PBEsol run on tetragonal Ba2 Mn1 O4 in I4/mmm finished: magnetic moment = 0.00 μB/atom
PBEsol+SOC run on tetragonal Cu1 Nb2 O6 in P4₂/mnm finished: magnetic moment = 0.11 μB/atom
vdW-DF2 run on LuMn2Si2 in I4/mmm finished: magnetic moment = 0.73 μB/atom
HSE06 run on tetragonal Pb3 U1 in P4/mmm finished: magnetic moment = 0.00 μB/atom
HSE06 run on monoclinic Gd2 Mn2 O7 in C2/m, -1.2% axial strain in the [100] direction finished: magnetic moment = 1.82 μB/atom
PBEsol run on trigonal F6 Mo1 Pb1 in P312, ε = +3% along [0001], all other strain components zero finished: magnetic moment = 0.25 μB/atom
r2SCAN+rVV10 run on trigonal F6 Ni1 Sn2 in P3̄, collinear AFM, moments changing sign from one (0001) plane to the next finished: magnetic moment = 0.00 μB/atom
rVV10 run on trigonal S7 Se1 V1 Zr3 in P3m1 finished: magnetic moment = 0.09 μB/atom
HSE06 run on orthorhombic Co1 La1 O3 in Imma, at 6 GPa finished: magnetic moment = 0.00 μB/atom; vs lab value: Co1 La1 O3 (perovskite, pseudocubic): saturation moment per atom = 0.7 μB (10 K, per Co, at 25 kOe in plane; epitaxial film, tensile-strained on SrTiO3/Si(100), SQUID magnetometry)
vdW-DF2 run on orthorhombic Fe3 Mn1 Ni3 Pt1 in Imm2, +1% biaxial strain in (001), no Poisson relaxation finished: magnetic moment = 1.66 μB/atom
OFR2 run on HfZrVSe6 in P312 finished: magnetic moment = 0.13 μB/atom
SCAN+rVV10 run on WV2S2Se4 in P3m1, spins ferromagnetic finished: magnetic moment = 0.22 μB/atom
MVS run on monoclinic Br2 Fe1 H4 O2 in C2/m, parallel spin alignment finished: magnetic moment = 0.44 μB/atom
PBEsol+SOC run on tetragonal Fe6 Ni1 Pt1 in I4/mmm finished: magnetic moment = 1.97 μB/atom
HSE12s run on tetragonal Fe2 Hf1 Pd9 in P4/mmm finished: magnetic moment = 0.77 μB/atom
r2SCAN run on Ru4CoAu4 in I4/mmm, -3.6% biaxial strain in the (100) plane finished: magnetic moment = 0.52 μB/atom
PBEsol run on L21 MnFe₂Si, +2% (001) biaxial strain finished: magnetic moment = 0.75 μB/atom; vs lab value: unstrained MnFe2Si (L2_1, Fm-3m): saturation moment per atom = 0.583 μB
MN15-L run on CoGa2S4 in I-4, spins parallel finished: magnetic moment = 0.43 μB/atom
PBEsol run on monoclinic Fe1 Mn3 Pd4 in P2/m, -1% (001) biaxial strain finished: magnetic moment = 2.02 μB/atom
r2SCAN run on hexagonal Al1 Ga1 Mn4 N2 in P6̄m2 finished: magnetic moment = 1.49 μB/atom
AM05 run on C15 UAl₂ finished: magnetic moment = 0.69 μB/atom
LDA+U run on Pb2MnWO6 in C2/m, spins parallel finished: magnetic moment = 0.50 μB/atom
HSE06 run on tetragonal Co1 Mn1 Zn2 in I4/mmm, at 3 GPa finished: magnetic moment = 1.30 μB/atom
TASK run on tetragonal As1 Ba1 Mn1 in P4/nmm finished: magnetic moment = 1.25 μB/atom
PBEsol+U run on Gd2AgZn in P4/mmm, +1% biaxial strain in the (001) plane finished: magnetic moment = 3.73 μB/atom
TASK run on monoclinic C₁₄H₂₀CuF₁₂N₂O₂ in P2/c finished: magnetic moment = 0.02 μB/atom
OFR2 run on CaFeO2 in P4/mmm, at 4 GPa finished: magnetic moment = 0.78 μB/atom
PBEsol run on orthorhombic C2 Fe1 V2 in Cmc2₁ finished: magnetic moment = 0.21 μB/atom
r2SCAN run on trigonal Mn3 Si2 Te6 in P3̄1c (remark: not the ground state) finished: magnetic moment = 1.36 μB/atom
optB88-vdW run on CdCl2-type CoCl2 in R-3m finished: magnetic moment = 1.00 μB/atom
PBEsol run on monoclinic Cu2 S5 Sr2 U1 in C2/m, +1% axial strain in the [001] direction finished: magnetic moment = 0.20 μB/atom
PBEsol run on cubic Mn4 N1 in Pm3̄m, -1.6% axial strain in the [111] direction (remark: doubtful) finished: magnetic moment = 0.31 μB/atom; vs lab value: unstrained Mn4 N1 (ε, Pm-3m): saturation moment per atom = 0.23 μB (extrapolated to 0 K)